Q: What does HSE06 on r²SCAN geometries give for an O atom (bonded to 3 In and 1 Zn; 2.67 Å from the defect) at an O vacancy with one H 2.4 Å away (charge -1; as H on metal; the missing O was bonded to 3 In and 1 Ga; the metals nearest to the vacant site are Ga at 1.4 Å, In at 1.9 Å, In at 2.1 Å, In at 2.5 Å and Ga at 3.4 Å) in amorphous InGaZnO<sub>4</sub> (a-InGaZnO<sub>4</sub>) (remark: such values missed their lab check; a learned potential made the glass; it may ionize in a larger cell; metals trap two of the electrons, and in HSE06 such forms are almost never as stable as charge +1)?
A: The C_Q(¹⁷O) is 1.81 MHz.

Task: estimate the HSE06 on r²SCAN geometries result for an O atom (bonded to 1 In and 2 Ga; 3.38 Å from the defect) at an O vacancy (charge +2; the missing O was bonded to 1 In and 2 Ga; nearest metals Ga at 1.8 Å, In at 2.1 Å, Ga at 2.6 Å, Ga at 3.2 Å and In at 3.3 Å) in amorphous In-Ga oxide (In:Ga = 1:2) (remark: such values missed their lab check; a learned potential made the glass; includes a lasting rearrangement of the glass).
Answer: C_Q(¹⁷O) 5.57 MHz